DFT results

With r2SCAN meta-GGA, we obtain for SrPbUO6 (P21) (no spin) an enthalpy of formation of -2.53 eV/atom.

Calculations on Sb2SeS2 (Pnma) with r2SCAN+rVV10 yield an enthalpy of formation of -0.31 eV/atom.

Calculations on GeSi2O6 (P4/mmm) with r2SCAN meta-GGA yield an enthalpy of formation of -2.55 eV/atom.

Calculations on Na2CuV2F14 (P21/c) with r2SCAN+U+rVV10 yield an enthalpy of formation of -2.69 eV/atom.

With r2SCAN meta-GGA, we obtain for Li2InO2F (Pmmn) an enthalpy of formation of -2.33 eV/atom.

Calculations on TlSiTe2 (C2/m) (no spin) with r2SCAN meta-GGA yield an enthalpy of formation of -0.20 eV/atom.

With r2SCAN meta-GGA, we obtain for LaZrSe2 (R-3m) an enthalpy of formation of -1.72 eV/atom.

Calculations on YNi2Ge2 (I4/mmm) with GGA-PBE yield an enthalpy of formation of -0.70 eV/atom.

With r2SCAN+U+rVV10, we obtain for Li7V2O2Cl9 (Immm) an enthalpy of formation of -2.06 eV/atom.

Calculations on CaY2ThTe6 (Pmc21) with r2SCAN+rVV10 yield an enthalpy of formation of -1.62 eV/atom.

Calculations on ScAuAl (P-62c) with r2SCAN meta-GGA yield an enthalpy of formation of -0.83 eV/atom.

Calculations on Lu3AlO6 (P21/c) with HSE06 hybrid DFT yield an enthalpy of formation of -3.45 eV/atom.

Calculations on PdAlS2 (P21/m) with r2SCAN meta-GGA yield an enthalpy of formation of -0.74 eV/atom.

Calculations on CeUO4 (R-3m) with r2SCAN+U yield an enthalpy of formation of -3.76 eV/atom.

Calculations on Hg7O6Cl2 (P-1) with r2SCAN+rVV10 yield an enthalpy of formation of -0.51 eV/atom.

Calculations on Mn2TiO6 (Pm) with r2SCAN+rVV10 yield an enthalpy of formation of -2.47 eV/atom.

Calculations on VRe (Pm-3m) with r2SCAN meta-GGA yield an enthalpy of formation of -0.44 eV/atom.

With r2SCAN meta-GGA, we obtain for GdRuAl4 (Cmcm) an enthalpy of formation of -0.52 eV/atom.

Calculations on Ir3As2P4 (P21/c) with r2SCAN meta-GGA yield an enthalpy of formation of -0.74 eV/atom.

With HSE06+D3, we obtain for HfTiS6 (Pm) an enthalpy of formation of -1.26 eV/atom.

Calculations on Ba2MgInBi4 (Cm) with r2SCAN meta-GGA yield an enthalpy of formation of -0.67 eV/atom.

With r2SCAN+rVV10, we obtain for LaYAg2Te4 (P-3m1) an enthalpy of formation of -1.10 eV/atom.

Calculations on GeF2 (P212121) with r2SCAN meta-GGA yield an enthalpy of formation of -2.18 eV/atom. In experiments on GeF2 (P212121), the formation enthalpy is -157.35 kcal/mol (298 K).

With r2SCAN meta-GGA, we obtain for Cr3B (Pm-3n) an enthalpy of formation of 0.06 eV/atom.

Calculations on BaPd2As2 (I4/mmm) with r2SCAN meta-GGA yield an enthalpy of formation of -0.84 eV/atom.

Calculations on USc2Zr2Pt5 (Cmcm) with r2SCAN meta-GGA yield an enthalpy of formation of -1.15 eV/atom.

Calculations on GdScPt2 (Pnma) with r2SCAN meta-GGA yield an enthalpy of formation of -1.22 eV/atom.

With r2SCAN meta-GGA, we obtain for KNiSnO4 (P2/c) an enthalpy of formation of -1.58 eV/atom.

With r2SCAN meta-GGA, we obtain for LaLu4S5 (I4/mmm) (no spin) an enthalpy of formation of -2.08 eV/atom.

With GGA-PBE, we obtain for Sc2Hf5O13 (P1) an enthalpy of formation of -3.42 eV/atom.

With r2SCAN meta-GGA, we obtain for Li2VCoAs2 (P-4m2) an enthalpy of formation of -0.60 eV/atom.

With r2SCAN meta-GGA, we obtain for Cr5GaGe2 (I4/mcm) an enthalpy of formation of -0.06 eV/atom.